Computed values

Cd1 Mg4 Te5 (P3m1, no. 156), nitrogen interstitial by r2SCAN+rVV10 → N–host binding energy for a single guest atom -2.69 eV, V(host + one N atom) − V(host) 3.1 Å³, difference in total cell magnetic moment (with minus without one interstitial N atom) 1 Bohr magnetons
Na2 O1 S2 Si1 (Cmc2$_{1}$, no. 36) by DFT-r2SCAN → G 17 GPa, Young's modulus of elasticity 44 GPa
half-Heusler MgAuSn(110) by r2SCAN+rVV10 → surface formation energy 1.07 J m⁻²
Sc3MgAl (Cmcm) by DFT-r2SCAN → site magnetic moment (max.) 0.39 Bohr magnetons, μ$_{0M}$ 0.10 T, Fermi-level spin polarization magnitude 1 %
Co1 Se8 Ti4(20$\bar{1}$) (C2/m, no. 12) by RPBE → *CO adsorption energy ΔE from RPBE -1.26 eV
Ge3 Ho1 Ni1(101) (Cmmm, no. 65), no spin by DFT-r2SCAN → surface formation energy 1.24 J m⁻²
garnet-type Mg$_{3}$Al$_{2}$Ge$_{3}$O$_{12}$ by r2SCAN+U, scaled to measurement → Mn²⁺ luminescence energy from r2SCAN+U 2.18 eV
Ga7 Li1 Sr2(111) (P$\bar{4}$m2, no. 115) by DFT-r2SCAN → E$_{vac}$ − E$_{F}$ 3.57 eV
Ag3 Sb4 Te8 (R$\bar{3}$m, no. 166) by r2SCAN+rVV10 → bulk modulus B$_{0}$ 52 GPa
Bi5 Cd2 In1(20$\bar{1}$) (Cm, no. 8) by RPBE (remark: relaxed again to a volume 9% larger than its try's) → *COOH adsorption energy ΔE from RPBE 0.27 eV, E$_{ads}$(CO) − E$_{ads}$(COOH) (RPBE) -0.28 eV
Cd15 Mn1 O16 (Im$\bar{3}$m, no. 229) by DFT-HSE06 → mass per unit volume 8.03 g cm⁻³, ΔE vs. competing phases 14 meV per atom
Cu8Au (I4/mmm) by DFT-r2SCAN → G 54 GPa, Young's modulus of elasticity 145 GPa
Se1 Si1(010) (Cmc2$_{1}$, no. 36) by r2SCAN+D4 → ionization energy 4.91 eV
Cu2 Ge1 Hg1 Se3 Te1 (Cm, no. 8) by r2SCAN+rVV10 → G 23 GPa, Young's modulus of elasticity 62 GPa
Cl1 Y1 (R$\bar{3}$m, no. 166) by r2SCAN+rVV10, harmonic → minimum optical phonon frequency at q = 0 (r2SCAN, imaginary given as negative) 69 cm⁻¹, highest Γ-point phonon frequency without LO-TO splitting (r2SCAN) 275 cm⁻¹, ω$_{min}$ at cell-doubling q-points (r2SCAN, negative if imaginary) 19 cm⁻¹, largest-magnitude imaginary frequency in the r2SCAN phonon spectrum (shown as negative, 0 if none) 0 cm⁻¹, r²SCAN maximum phonon frequency ω$_{max}$ 275 cm⁻¹, mean vibrational frequency from the r²SCAN functional 152 cm⁻¹
Ta6MnAl6 (R-3m), (20-25) surface by DFT-r2SCAN → E$_{vac}$ − E$_{F}$ 4.23 eV
ZnTiN2 (Pna21), (320) surface by DFT-r2SCAN (remark: may be polar) → surface formation energy 1.87 J m⁻²
CaSnSe2 (R-3m), (0001) surface by DFT-r2SCAN → surface formation energy 0.22 J m⁻²
C16 Nb7 Sc1 Zr8 (P$\bar{1}$, no. 2) by DFT-r2SCAN → magnetic moment per atom 0.00 μB per atom
CaPt2Al2 (I4/mmm), (001) surface by DFT-r2SCAN → surface formation energy 1.28 J m⁻²
Ca2 N8 Si5 (Cc, no. 9) by DFT-r2SCAN → formation enthalpy -1.41 eV per atom
olivine Mg$_{2}$GeO$_{4}$ by a calculation of effective masses (r2SCAN on HSE06's structure, without spin-orbit coupling) → splitting between the spin-up and spin-down valence band maxima 0.00 eV
YbAu3 (Pmmn), (012) surface by DFT-PBEsol → E$_{vac}$ − E$_{F}$ 4.70 eV
Ca32 Mo1 N32 Ti7 (P1, no. 1) by DFT-PBEsol → bulk modulus B$_{0}$ 92 GPa
Cu2 Ga1 In1 O4 (P$\bar{3}$m1, no. 164) by DFT-r2SCAN → mass per unit volume 6.34 g cm⁻³, ΔE vs. competing phases 64 meV per atom, energy of cohesion 4.39 eV per atom
Al1 Cu4 Sc1(010) (Cmmm, no. 65) by DFT-r2SCAN → surface formation energy 1.60 J m⁻²
Cd4 Zr3 (I4/mmm, no. 139) by r2SCAN+rVV10 → formation enthalpy -0.15 eV per atom
Al24 Lu1 N32 Sc7 (Cmm2, no. 35) by r2SCANh → mean atomic volume 11.4 A^3/atom
Ca1 In2 O4(001) (Pnma, no. 62) by DFT-r2SCAN → surface formation energy 1.24 J m⁻²
clausthalite (PbSe), (311) facet by r2SCAN+rVV10 → surface formation energy 0.48 J m⁻²
Ba2 O3 Zn1 (C2/c, no. 15), start: r²SCAN by GW (G0W0@r2SCAN) → theoretical energy band gap 4.89 eV
Al7 Co1 Gd8 O24 (P$\bar{1}$, no. 2) by DFT-r2SCAN → formation enthalpy -3.45 eV per atom